Crystal  System  Method  Remark  Result
unsupported 8-cation-layer HfO$_2$ (110) slab cleaved from the monoclinic P21/c phase  at +1.5% biaxial strain, bare  one-shot HSE06 on r²SCAN+rVV10 orbitals and geometries  this method missed its lab check; the k-mesh can miss a band edge  ionisation energy I from bulk E$_v$ (mean of top and bottom faces) 6.87 eV
a free-standing (112) film of 8 cation layers cut from tetragonal (P42/nmc) Hf0.5Zr0.5O2  indexed on a 3.6 × 3.6 × 5.2 Å cell, Hf and Zr in alternate planes, with 2 H2O taken up on each face per 37 Å² cell  r²SCAN+rVV10  not checked against measurements; it may have no barrier to the lower form; sensitive to the arrangement of H; only metastable; the k-mesh can miss a band edge  ionisation energy (mean of both faces) 6.80 eV; electron affinity averaged over both surfaces 2.36 eV; calculated band gap (counting any surface states) 4.44 eV
unsupported 3-cation-layer ZrO$_2$ (011) slab cleaved from the monoclinic P21/c phase  bare  HSE06 on r²SCAN+rVV10 geometries  not checked against measurements; the k-mesh can miss a band edge  ionization potential (IP) at the face with the higher vacuum level 7.85 eV; ionization energy of the surface with the lower vacuum level 7.16 eV; χ (face with higher E$_{vac}$) 2.98 eV; electron affinity (EA) on the lower-vacuum-level side 2.28 eV; calculated band gap (counting any surface states) 4.87 eV